Calculated properties

amorphous InGaZnO4 of low density (5.53 g/cm³), O atom (neighbours Zn at 1.92 Å (which has 4 O), Zn at 1.96 Å (4 O), Zn at 2.01 Å (4 O), Ga at 2.08 Å (5 O)), defect-free, quenched sample 6, 1 eV broadening, energy scale calibrated to ZnO's measured peak / LAK with a full core hole on r²SCAN geometries (remark: such values missed their lab check; a learned potential made the glass) / O K-edge onset energy (σ = 0.25 Mb): 531.96 eV / E_centroid (O K-edge XAS, 528–548 eV): 538.76 eV / O K-edge XAS peak position (1st of 4 peaks): 534.1 eV / O K-edge photoabsorption peak location (no. 2 of 4): 537.6 eV / O K-edge absorption peak energy (3rd of 4 peaks): 539.1 eV / 4th peak energy in O K-XANES (of 4 peaks): 543.1 eV
amorphous In-Zn oxide (In:Zn = 5:1), O atom (neighbours In at 2.12 Å (which has 5 O), In at 2.19 Å (4 O), In at 2.33 Å (5 O), Zn at 2.37 Å (4 O); 2.43 Å from the defect) at an O vacancy (charge +2; the missing O was bonded to 3 In; nearest metals In at 2.3 Å, In at 2.5 Å, In at 2.8 Å, In at 3.2 Å and In at 3.2 Å), 1 eV broadening, energy scale calibrated to ZnO's measured peak / r²SCAN with a full core hole (remark: such values missed their lab check; a learned potential made the glass) / O K-edge onset energy (σ = 0.25 Mb): 531.27 eV / E_centroid (O K-edge XAS, 528–548 eV): 537.76 eV / O K-edge XAS peak position (1st of 2 peaks): 532.5 eV / O K-edge photoabsorption peak location (no. 2 of 2): 543.9 eV